formula, system, functional, remark, electron potential energy in vacuum outside the positive polar surface minus that outside the negative one [eV]
a free-standing (101) film of 8 cation layers cut from polar orthorhombic (Pca21) Hf0.5Zr0.5O2, "polar axis c, Hf and Zr in alternate planes, with 1 HF taken up on each face per 37 Å² cell", LDA on r2SCAN+rVV10 geometries, not checked against measurements; it may have no barrier to the lower form; sensitive to the arrangement of H; only metastable, -2.01
polar o-phase (Pca21) ZrO2 (011) film with 8 layers of metal ions and vacuum on both sides, "polar along c, each face carrying 3 NH in place of 3 O per 38 Å²", HSE06 on r2SCAN+rVV10 geometries, not checked against measurements; sensitive to the arrangement of H, -0.52
polar o-phase (Pca21) HfO2 (111) film with 5 layers of metal ions and vacuum on both sides, "polar c axis, 4 O adsorbed as peroxide per 45 Å² cell on each surface", r2SCAN on r2SCAN+rVV10 geometries, "not checked against measurements; the relaxation didn't fully converge; unsure, as the film's gap is nearly or fully closed in r2SCAN+rVV10; without spin, though a triplet is lower in r2SCAN+rVV10", 0.58